First-principles data

According to revPBE, the (0001) surface of β-MoSi2 (6.6 Å film) has a work function Φ of 4.03 eV. Measurements on MoSi2 (I4/mmm) find a work function of 4.73 eV. According to DFT (PBEsol), the (11-20) surface of Ga2AsSb (space group P3m1, No. 156) (10.6 Å film) has an IP of 4.85 eV. According to optB88-vdW, an atomically thin sheet of Bi2Sb2SeSTe4 (space group Cm, No. 8) (1 layer) (remark: doubtful) has an EA of 5.09 eV. According to DFT (PBEsol), a Hg_Ag center (site 2 of 2) in K2Ag2SiGeO6 (space group C2, No. 5) (1 in 6) has a unit-cell parameter a of 6.247 Å, a unit cell dimension b of 11.13 Å, a length of lattice vector c of 5.197 Å, an average bond length at the dopant site (2 nearest neighbors) of 2.277 Å and a change in average atomic volume of 1.752 %. At the DFT (r2SCAN) level, C substituting for Se in PdTeSe (space group P3m1) (1 in 9) shows an energy of substitution of 4.61 eV. According to DFT (LDA), the (10-10) surface of Hf2CN (space group P-3m1, No. 164) (5.4 Å film) has a surface energy γ of 2.90 J/m^2. At the r2SCAN+D3(BJ) level, an atomically thin sheet of Mg2CaCl6 (space group C2/m, No. 12) (1 layer) shows an IP of 8.60 eV. According to DFT (r2SCAN), a Zn_Cu center in lautite (CuAsS) (12.5% Zn) has a unit-cell parameter a of 11.35 Å, a unit cell dimension b of 3.877 Å, a length of lattice vector c of 5.326 Å, an average bond length at the dopant site (4 nearest neighbors) of 2.388 Å and a change in average atomic volume of 1.296 %.